DFT results

A Si atom (in SiH3; bonded to 3 H, and to O of the surface) of reacted trisilylamine (split into H6NSi2 (on Si) and SiH3 (on O)) on dried a-SiO2 with strained, exposed Si atoms and 1.4 free OH groups per nm² (coverage 0.69 per nm²) was studied in r2SCAN on r2SCAN+rVV10 geometries (remark: one small patch, and a learned potential made the glass; the surface is metastable, as it has a lower form; other products may be lower), where its Q_Bader of Si (ground state) equals 2.79 e, its Bader charge of Si with the core hole (hole charge included) equals 2.18 e and its extra electrons in the adsorbate's Bader volumes with the core hole relative to the ground state (overestimate of charge transfer) equals 0.26.